DFT results

HSE06 run on MgLa2VO6 in R-3, No. 148, Va_O⁰ center, 30-atom host supercell (remark: doubtful: the step to a band edge, which was taken from another method's bands, may not hold here) finished: calculated HOMO-LUMO gap = 0.000 eV
r²SCAN+rVV10 run on metacinnabar (HgS), Pb_Hg center, 3.7% Pb doping finished: calculated HOMO-LUMO gap = 0.000 eV
LDA+U run on RuGaF6 in R-3, No. 148, Vac_Ru⁰ center, 32-atom host supercell finished: calculated HOMO-LUMO gap = 0.000 eV
DSH run on SrCa2Te3 in P-3m1, No. 164, P_Te center (next to 6 Ca), 16.7% P doping finished: calculated HOMO-LUMO gap = 1.283 eV, net μ_spin per cell = 1 Bohr magnetons
rVV10 run on InGa3TeSe3 in P1, No. 1, Zn_Ga center (next to 1 Ga, 2 Se and 1 Te), substituted fraction x = 1/12 finished: calculated HOMO-LUMO gap = 0.000 eV
HSE06 run on BaCrO4 in I41/amd, No. 141, Cs_Ba center, substituted fraction x = 1/6 finished: calculated HOMO-LUMO gap = 0.000 eV
HSE06 run on Zr2TiPdNi3As4 in Pm, No. 6, Ir_Pd center, substituted fraction x = 1/4 finished: calculated HOMO-LUMO gap = 0.000 eV
LDA+SOC run on 2H-InAs, Al_In center, 5.56% Al doping finished: calculated HOMO-LUMO gap = 0.000 eV
HSE06 run on In2AlPAs2 in P3m1, neutral In-on-As antisite (site 2 of 4), 48-atom cell finished: calculated HOMO-LUMO gap = 0.000 eV
PBEsol run on MgHg4STe4 in Imm2, No. 44, S_Te⁰ center (site 1 of 4), 50-atom host supercell finished: calculated HOMO-LUMO gap = 0.021 eV
HSE06 run on InGaPSb in I212121, neutral In-on-P antisite, 32-atom cell finished: calculated HOMO-LUMO gap = 0.000 eV
r2SCAN run on Y8CGe3Te4 in R-3m, No. 166, Sb_Ge center, substituted fraction x = 1/6 finished: calculated HOMO-LUMO gap = 0.000 eV